Simulation summary

## MnSbO3F (P21/c, No. 14)
PBE+U results
ΔEf: -2.1 eV/atom